Simulation summary

Q: What does r2SCAN meta-GGA give for Cu2NiAl (Pmmn, orthorhombic)?
A: The mean Bader charge (Cu) is -0.49 e, the mean Bader charge (Ni) is -0.85 e and the mean Bader charge (Al) is 1.82 e.

Q: What does r2SCAN meta-GGA give for KPaV2O8 (P-3m1)?
A: The mean Bader charge (K) is 0.90 e, the mean Bader charge (Pa) is 3.08 e, the mean Bader charge (V) is 2.27 e and the mean Bader charge (O) is -1.07 e.

Q: What does r2SCAN+rVV10 give for Cs2ThSnTe4 (P2/m, monoclinic)?
A: The mean Bader charge (Cs) is 0.75 e, the mean Bader charge (Th) is 2.05 e, the mean Bader charge (Sn) is 0.78 e and the mean Bader charge (Te) is -1.08 e.

Q: What does r2SCAN meta-GGA give for Mg4Ga3 (P63/m)?
A: The mean Bader charge (Mg) is 1.33 e and the mean Bader charge (Ga) is -1.78 e.

Task: estimate the r2SCAN+rVV10 result for Na2HfTe2S (C2/m).
Answer: mean Bader charge (Na) 0.85 e, mean Bader charge (Hf) 2.04 e, mean Bader charge (Te) -1.21 e and mean Bader charge (S) -1.32 e

Task: estimate the r2SCAN meta-GGA result for ordered TiCuGe0.5Si0.5As (P-4m2, tetragonal).
Answer: mean Bader charge (Ti) 1.41 e, mean Bader charge (Cu) 0.11 e, mean Bader charge (Ge) -0.65 e, mean Bader charge (Si) -0.40 e and mean Bader charge (As) -1.00 e

Q: What does r2SCAN meta-GGA give for ZrPdAuAl (P63mc)?
A: The mean Bader charge (Zr) is 1.79 e, the mean Bader charge (Pd) is -1.57 e, the mean Bader charge (Au) is -1.88 e and the mean Bader charge (Al) is 1.66 e.

Task: estimate the r2SCAN meta-GGA result for HfNi15Al4 (P4/mmm, tetragonal).
Answer: mean Bader charge (Hf) 1.58 e, mean Bader charge (Ni) -0.64 e and mean Bader charge (Al) 2.02 e

Q: What does r2SCAN meta-GGA give for Ti2CBi (P6_3/mmc, hexagonal)?
A: The mean Bader charge (Ti) is 1.47 e, the mean Bader charge (C) is -2.16 e and the mean Bader charge (Bi) is -0.79 e.

Q: What does r2SCAN meta-GGA give for CaTiPt (P4/nmm, tetragonal)?
A: The mean Bader charge (Ca) is 1.36 e, the mean Bader charge (Ti) is 1.34 e and the mean Bader charge (Pt) is -2.70 e.

Task: estimate the r2SCAN meta-GGA result for NbVB (I4/mmm).
Answer: mean Bader charge (Nb) 1.08 e, mean Bader charge (V) 0.57 e and mean Bader charge (B) -1.65 e

Task: estimate the r2SCAN meta-GGA result for Hf6PdGa2 (P-62m, hexagonal).
Answer: mean Bader charge (Hf) 0.87 e, mean Bader charge (Pd) -2.15 e and mean Bader charge (Ga) -1.55 e

Task: estimate the r2SCAN meta-GGA result for ordered Ba0.75Sr0.25Ag (Pmm2, orthorhombic).
Answer: mean Bader charge (Ba) 1.11 e, mean Bader charge (Sr) 1.27 e and mean Bader charge (Ag) -1.15 e

Task: estimate the r2SCAN+rVV10 result for Rb2Li2USe4 (C2/m).
Answer: mean Bader charge (Rb) 0.80 e, mean Bader charge (Li) 0.87 e, mean Bader charge (U) 1.99 e and mean Bader charge (Se) -1.33 e

Q: What does r2SCAN+rVV10 give for cerium diantimonide (Cmce, orthorhombic)?
A: The mean Bader charge (Ce) is 1.48 e and the mean Bader charge (Sb) is -0.74 e.

Q: What does r2SCAN+rVV10 give for sodium hexachloroniobate (P2_1/c, monoclinic)?
A: The mean Bader charge (Na) is 0.89 e, the mean Bader charge (Nb) is 2.45 e and the mean Bader charge (Cl) is -0.56 e.

Q: What does r2SCAN+rVV10 give for Rb2PbHgI6 (P1)?
A: The mean Bader charge (Rb) is 0.85 e, the mean Bader charge (Pb) is 0.96 e, the mean Bader charge (Hg) is 0.43 e and the mean Bader charge (I) is -0.51 e.

Q: What does r2SCAN meta-GGA give for Sr19Ca (P4/mmm)?
A: The mean Bader charge (Sr) is 0.07 e and the mean Bader charge (Ca) is -1.28 e.

Q: What does r2SCAN+rVV10 give for AuPS2 (Cm)?
A: The mean Bader charge (Au) is 0.18 e, the mean Bader charge (P) is 1.15 e and the mean Bader charge (S) is -0.67 e.

Q: What does r2SCAN meta-GGA give for La2Rh4CuP3 (P-4m2, tetragonal)?
A: The mean Bader charge (La) is 1.60 e, the mean Bader charge (Rh) is -0.44 e, the mean Bader charge (Cu) is 0.05 e and the mean Bader charge (P) is -0.50 e.

Q: What does r2SCAN meta-GGA give for Y8Cu (P-62m)?
A: The mean Bader charge (Y) is 0.28 e and the mean Bader charge (Cu) is -2.25 e.

Task: estimate the r2SCAN+rVV10 result for C20H12N4S4 (P-1).
Answer: mean Bader charge (C) 0.18 e, mean Bader charge (H) 0.08 e, mean Bader charge (N) -1.28 e and mean Bader charge (S) 0.13 e

Q: What does r2SCAN meta-GGA give for Sc4N2Te3 (Pnma)?
A: The mean Bader charge (Sc) is 1.82 e, the mean Bader charge (N) is -1.75 e and the mean Bader charge (Te) is -1.26 e.

Task: estimate the r2SCAN meta-GGA result for NaTl-type LiZn (Fd-3m).
Answer: mean Bader charge (Li) 0.84 e and mean Bader charge (Zn) -0.84 e

Q: What does r2SCAN meta-GGA give for HfMnNi6 (P4/mmm)?
A: The mean Bader charge (Hf) is 1.59 e, the mean Bader charge (Mn) is 0.69 e and the mean Bader charge (Ni) is -0.38 e.

Q: What does r2SCAN meta-GGA give for CuScOSe (P4/nmm)?
A: The mean Bader charge (Cu) is 0.35 e, the mean Bader charge (Sc) is 2.02 e, the mean Bader charge (O) is -1.34 e and the mean Bader charge (Se) is -1.03 e.

Task: estimate the r2SCAN meta-GGA result for Mg2TiRh2 (Cmmm, orthorhombic).
Answer: mean Bader charge (Mg) 1.26 e, mean Bader charge (Ti) 1.52 e and mean Bader charge (Rh) -2.02 e

Q: What does r2SCAN+rVV10 give for La6Bi2SbTe3 (C2/m, monoclinic)?
A: The mean Bader charge (La) is 1.54 e, the mean Bader charge (Bi) is -1.62 e, the mean Bader charge (Sb) is -1.73 e and the mean Bader charge (Te) is -1.42 e.

Task: estimate the r2SCAN+U result for KLaMnWO6 (P21).
Answer: mean Bader charge (K) 0.84 e, mean Bader charge (La) 2.19 e, mean Bader charge (Mn) 1.58 e, mean Bader charge (W) 3.16 e and mean Bader charge (O) -1.30 e

Q: What does r2SCAN meta-GGA give for Sr4AgF10 (R-3m, rhombohedral)?
A: The mean Bader charge (Ag) is 1.31 e, the mean Bader charge (Sr) is 1.72 e and the mean Bader charge (F) is -0.82 e.

Q: What does r2SCAN meta-GGA give for Sc2Ti4Al3C3 (C2/c, monoclinic)?
A: The mean Bader charge (Sc) is 1.63 e, the mean Bader charge (Ti) is 1.44 e, the mean Bader charge (Al) is -0.94 e and the mean Bader charge (C) is -2.07 e.

Task: estimate the r2SCAN meta-GGA result for Ti3RhC (Imma, orthorhombic).
Answer: mean Bader charge (Ti) 1.47 e, mean Bader charge (Rh) -2.23 e and mean Bader charge (C) -2.18 e